DFT results

At the PET-OMat-S (machine-learned potential) level, ZrWSe2Te2 (P3m1) (remark: doubtful: it includes the strain energy of another functional's geometry) shows a formation energy of -0.57 eV/atom. At the LAK level, hafnium tin oxide (HfSn5O6) (P-6) (remark: doubtful: it includes the strain energy of another functional's geometry) shows a formation energy of -1.48 eV/atom. According to MACE-MPA-0 (machine-learned potential), manganese iron gallium silicide (Mn3Fe3GaSi) (R3m) has a formation energy of -0.19 eV/atom. According to SevenNet-l3i5 (machine-learned potential), Pt4GeSi3 (Pm) has a formation energy of -0.63 eV/atom. At the DFT (LDA) level, ordered Ga0.75In0.25Sb (R3m) shows a formation energy of -0.10 eV/atom. At the DFT-PBE level, RbCuF3 (Pm-3m) (remark: doubtful: it includes the strain energy of another functional's geometry) shows a formation energy of -2.02 eV/atom. At the DFT-PBEsol level, titanium iron tin carbide (Ti2Fe4SnC) (P4/mmm) shows a formation energy of 0.14 eV/atom. According to LAK, In4AsSb3 (Cm) (remark: doubtful: it includes the strain energy of another functional's geometry) has a formation energy of -0.32 eV/atom.